TaPd in P4/nmm was studied in LAK, where its volume equals 17.2 Å³/atom.